According to r²SCAN, Cs3MnH6 (#225) has an electron occupation of the 5p subshell per cesium atom of 6.0, a band center ε_5p − E$_F$ of occupied Cs states of -10.75 eV, an electron occupation of the 3d subshell per manganese atom of 5.3, a band center ε_3d − E$_F$ of occupied Mn states of -4.30 eV, an electron occupation of the 1s subshell per hydrogen atom of 1.5 and a band center ε_1s − E$_F$ of occupied H states of -4.21 eV.